Simulation summary

Crystal & Symmetry & Case & Functional & Result \\
\hline
Rb$_{2}$Mo(IO$_{3}$)$_{6}$ & R-3 & - & DFT-HSE06 & calculated direct gap E$_{g}$^dir 1.93 eV \\
La2AgO2 & I4/mmm & - & DFT-r2SCAN & density of states at the Fermi level 0.30 per eV per atom \\
V6ReOs & P4/mmm & 189Os Mössbauer spectrum & DFT-r2SCAN & Os Mössbauer isomer shift with respect to the ¹⁸⁹Ir source -1.87 mm/s \\
K$_{2}$AgFeCl$_{6}$ (potassium silver iron chloride) & P2$_{1}$/c & - & r2SCAN+U+rVV10 & n(Cl 3p) per atom summed over filled states 5.6; centre of gravity of the occupied Cl 3p states with respect to the top of the valence band -2.54 eV \\